r2SCAN+rVV10 run on Ba9Sb3N2 (#164) finished: average volume of barium atoms by Bader partitioning = 30.6 Å^3, average volume of antimony atoms by Bader partitioning = 57.3 Å^3, average volume of nitrogen atoms by Bader partitioning = 17.8 Å^3
r²SCAN run on Au6Cu6Ca (#71) finished: average volume of calcium atoms by Bader partitioning = 12.3 Å^3, average volume of copper atoms by Bader partitioning = 11.6 Å^3, average volume of gold atoms by Bader partitioning = 20.1 Å^3
r²SCAN run on Ni4NbAs2 (#136) finished: average volume of niobium atoms by Bader partitioning = 14.5 Å^3, average volume of nickel atoms by Bader partitioning = 10.9 Å^3, average volume of arsenic atoms by Bader partitioning = 15.3 Å^3
r2SCAN+U run on Nb3TiO2Cl7 (#15) finished: average volume of titanium atoms by Bader partitioning = 9.2 Å^3, average volume of niobium atoms by Bader partitioning = 13.2 Å^3, average volume of oxygen atoms by Bader partitioning = 13.1 Å^3, average volume of chlorine atoms by Bader partitioning = 28.8 Å^3
r²SCAN run on U2RaO7 (#141) finished: average volume of radium atoms by Bader partitioning = 27.7 Å^3, average volume of uranium atoms by Bader partitioning = 14.7 Å^3, average volume of oxygen atoms by Bader partitioning = 14.3 Å^3
r²SCAN run on PdAu14In (Amm2) finished: average volume of palladium atoms by Bader partitioning = 16.2 Å^3, average volume of gold atoms by Bader partitioning = 17.8 Å^3, average volume of indium atoms by Bader partitioning = 14.9 Å^3
r2SCAN+rVV10 run on Cr4GaTe8 (#216) finished: average volume of gallium atoms by Bader partitioning = 18.5 Å^3, average volume of chromium atoms by Bader partitioning = 12.2 Å^3, average volume of tellurium atoms by Bader partitioning = 35.7 Å^3
r²SCAN run on Al2AuPd6 (#12) finished: average volume of palladium atoms by Bader partitioning = 16.8 Å^3, average volume of gold atoms by Bader partitioning = 18.8 Å^3, average volume of aluminum atoms by Bader partitioning = 7.2 Å^3
r²SCAN run on Zn4SeS3 (#160) finished: average volume of zinc atoms by Bader partitioning = 13.5 Å^3, average volume of selenium atoms by Bader partitioning = 29.2 Å^3, average volume of sulfur atoms by Bader partitioning = 26.5 Å^3
r2SCAN+rVV10 run on RbMgPuSe3 (Cmcm) finished: average volume of rubidium atoms by Bader partitioning = 29.3 Å^3, average volume of magnesium atoms by Bader partitioning = 6.4 Å^3, average volume of plutonium atoms by Bader partitioning = 21.7 Å^3, average volume of selenium atoms by Bader partitioning = 41.6 Å^3
r2SCAN+rVV10 run on C14H26N2O12Zn (#2) finished: average volume of nitrogen atoms by Bader partitioning = 12.9 Å^3, average volume of hydrogen atoms by Bader partitioning = 3.4 Å^3, average volume of zinc atoms by Bader partitioning = 8.9 Å^3, average volume of carbon atoms by Bader partitioning = 9.4 Å^3, average volume of oxygen atoms by Bader partitioning = 17.6 Å^3
r²SCAN run on Pt12MgB4 (#204) finished: average volume of magnesium atoms by Bader partitioning = 5.2 Å^3, average volume of platinum atoms by Bader partitioning = 17.8 Å^3, average volume of boron atoms by Bader partitioning = 5.1 Å^3
r2SCAN+rVV10 run on Rb4Th2P6Se18 (#2) finished: average volume of rubidium atoms by Bader partitioning = 28.9 Å^3, average volume of thorium atoms by Bader partitioning = 21.9 Å^3, average volume of phosphorus atoms by Bader partitioning = 14.9 Å^3, average volume of selenium atoms by Bader partitioning = 34.0 Å^3
r²SCAN run on YCo6Sn6 (Immm) finished: average volume of yttrium atoms by Bader partitioning = 15.1 Å^3, average volume of cobalt atoms by Bader partitioning = 13.5 Å^3, average volume of tin atoms by Bader partitioning = 20.3 Å^3
r²SCAN run on TaLiO3 (#198) finished: average volume of lithium atoms by Bader partitioning = 3.1 Å^3, average volume of tantalum atoms by Bader partitioning = 9.2 Å^3, average volume of oxygen atoms by Bader partitioning = 13.7 Å^3
r²SCAN run on Al3ZnPt4La2 (#115) finished: average volume of lanthanum atoms by Bader partitioning = 21.2 Å^3, average volume of platinum atoms by Bader partitioning = 29.2 Å^3, average volume of zinc atoms by Bader partitioning = 13.8 Å^3, average volume of aluminum atoms by Bader partitioning = 7.3 Å^3
r2SCAN+U run on MnNpO4(OH)2 (P-1) finished: average volume of manganese atoms by Bader partitioning = 8.1 Å^3, average volume of neptunium atoms by Bader partitioning = 13.6 Å^3, average volume of oxygen atoms by Bader partitioning = 13.7 Å^3, average volume of hydrogen atoms by Bader partitioning = 2.2 Å^3
r2SCAN+rVV10 run on GaBr (#12) finished: average volume of gallium atoms by Bader partitioning = 21.6 Å^3, average volume of bromine atoms by Bader partitioning = 39.4 Å^3
r²SCAN run on Sn6Ni6La (#71) finished: average volume of lanthanum atoms by Bader partitioning = 20.2 Å^3, average volume of nickel atoms by Bader partitioning = 13.8 Å^3, average volume of tin atoms by Bader partitioning = 19.9 Å^3
r2SCAN+rVV10 run on ThCuCsSe3 (#63) finished: average volume of cesium atoms by Bader partitioning = 37.4 Å^3, average volume of copper atoms by Bader partitioning = 15.2 Å^3, average volume of thorium atoms by Bader partitioning = 21.5 Å^3, average volume of selenium atoms by Bader partitioning = 35.6 Å^3
r²SCAN run on GaAg2Ba (#166) finished: average volume of barium atoms by Bader partitioning = 30.9 Å^3, average volume of silver atoms by Bader partitioning = 25.6 Å^3, average volume of gallium atoms by Bader partitioning = 24.2 Å^3
r2SCAN+rVV10 run on SnAcCsS4 (#11) finished: average volume of cesium atoms by Bader partitioning = 38.9 Å^3, average volume of actinium atoms by Bader partitioning = 24.9 Å^3, average volume of tin atoms by Bader partitioning = 17.4 Å^3, average volume of sulfur atoms by Bader partitioning = 34.4 Å^3
r²SCAN run on Co2La5B6 (#166) finished: average volume of lanthanum atoms by Bader partitioning = 27.7 Å^3, average volume of cobalt atoms by Bader partitioning = 16.0 Å^3, average volume of boron atoms by Bader partitioning = 8.5 Å^3
r²SCAN run on Ni2Sc6Sb (#71) finished: average volume of scandium atoms by Bader partitioning = 15.4 Å^3, average volume of nickel atoms by Bader partitioning = 26.3 Å^3, average volume of antimony atoms by Bader partitioning = 40.2 Å^3
r2SCAN+rVV10 run on C4H6N8O8 (#4) finished: average volume of carbon atoms by Bader partitioning = 6.3 Å^3, average volume of hydrogen atoms by Bader partitioning = 5.0 Å^3, average volume of oxygen atoms by Bader partitioning = 15.3 Å^3, average volume of nitrogen atoms by Bader partitioning = 7.6 Å^3
r²SCAN run on ZrBa3F10 (#63) finished: average volume of barium atoms by Bader partitioning = 23.5 Å^3, average volume of zirconium atoms by Bader partitioning = 9.3 Å^3, average volume of fluorine atoms by Bader partitioning = 14.2 Å^3
r²SCAN run on Mg3Sr2F10 (#12) finished: average volume of strontium atoms by Bader partitioning = 16.6 Å^3, average volume of magnesium atoms by Bader partitioning = 4.3 Å^3, average volume of fluorine atoms by Bader partitioning = 13.6 Å^3
r²SCAN run on Al7PdLa2 (#115) finished: average volume of lanthanum atoms by Bader partitioning = 23.4 Å^3, average volume of palladium atoms by Bader partitioning = 27.5 Å^3, average volume of aluminum atoms by Bader partitioning = 18.9 Å^3
r²SCAN run on Al3ScN4 (#8) finished: average volume of scandium atoms by Bader partitioning = 9.2 Å^3, average volume of aluminum atoms by Bader partitioning = 4.0 Å^3, average volume of nitrogen atoms by Bader partitioning = 17.4 Å^3
r²SCAN run on Zr3Te (#123) finished: average volume of zirconium atoms by Bader partitioning = 20.4 Å^3, average volume of tellurium atoms by Bader partitioning = 28.9 Å^3
r²SCAN run on Al7Cu5Mg (#44) finished: average volume of magnesium atoms by Bader partitioning = 6.3 Å^3, average volume of copper atoms by Bader partitioning = 18.6 Å^3, average volume of aluminum atoms by Bader partitioning = 12.4 Å^3
r²SCAN run on Rh6SrSi3As (#187) finished: average volume of strontium atoms by Bader partitioning = 15.8 Å^3, average volume of rhodium atoms by Bader partitioning = 16.7 Å^3, average volume of silicon atoms by Bader partitioning = 12.2 Å^3, average volume of arsenic atoms by Bader partitioning = 12.7 Å^3